Task: estimate the PBEsol result for SnCdNa2S4 (I-4) (applied [110]–[001] shear of +2.25%).
Answer: lowest optical phonon at the zone centre (negative if imaginary) 67.34 cm⁻¹, mean electronic relative permittivity 4.634 and long-wavelength refractive index (mean over directions) 2.153